Within ωB97M-V//ωB97X-D3(BJ), the SnH(OH)₂⁺ + OH⁻ channel in the electron-impact ion-pair dissociation of gas-phase SnH(OH)₃ (remark: not checked against measurements) is found to have a thermochemical threshold energy at 0 K of 9.83 eV.